DFT results

HSE06 gives TaNiGa (#107) a volume of 14.0 Å³/atom.
HSE06 predicts that CaIn<sub>2</sub>GaAl (#119) has a theoretical energy band gap of 0.00 eV.
PET-OMat-S (machine-learned potential) gives CaEuPdPtGe<sub>6</sub> (#38) a ΔE<sub>f</sub> of -0.58 eV/atom.
PET-OMat-S+D3(BJ) (machine-learned potential) predicts that Sc2Se3 (R-3m) (remark: without LO-TO splitting) has a maximum zone-center phonon frequency (no LO-TO splitting) of 294 cm^-1.
r2SCAN predicts that InGa<sub>4</sub>N<sub>2</sub>As<sub>3</sub> (#160) has a volume of 18.9 Å³/atom.
When Ga2Se3 (phase not stated) is measured, the band gap is 1.9 eV. GW (G₀W₀@r2SCAN) gives Ga<sub>2</sub>Se<sub>3</sub> (#109) a theoretical energy band gap of 3.21 eV.
AM05 predicts that MgHg3SeTe3 (Amm2) has a volume of 33.5 Å³/atom.
revTPSS predicts that Mg<sub>7</sub>CdO<sub>8</sub> (#47) has a theoretical energy band gap of 3.01 eV.
LDA gives YScB<sub>4</sub> (#47) ((1,1) superlattice) an average DOS within approximately ±0.4 eV of the Fermi level of 0.333 states/eV per atom.
HSE06 predicts that ZrS (#63) has a ΔE<sub>f</sub> of -1.74 eV/atom.
DSH+SOC predicts that half-Heusler TiPtGe (#216) ((110)-plane biaxial strain: +3%) has a theoretical lowest direct bandgap of 2.021 eV.
SCAN+rVV10 gives V<sub>3</sub>Se<sub>2</sub> (#139) a volume of 16.6 Å³/atom.
HSE06 gives Li<sub>2</sub>MgGa (#225) (remark: without LO-TO splitting) a maximum zone-center phonon frequency (no LO-TO splitting) of 360 cm^-1.
PBEsol+D3 gives SrCaAl<sub>2</sub>Si<sub>2</sub>O<sub>8</sub>F<sub>2</sub> (#5) a ΔE<sub>f</sub> of -3.32 eV/atom.
BEEF-vdW gives Ba<sub>2</sub>Ag<sub>5</sub>SbSe<sub>5</sub>S (#8) a CBM effective mass of 0.53 m_0.
In experiments on NbAl3 (tI8 (Al3Ti type), I4/mmm), the band gap is 0 eV (a metal, no gap). HSE06 gives NbAl<sub>3</sub> (#221) a theoretical energy band gap of 0.00 eV.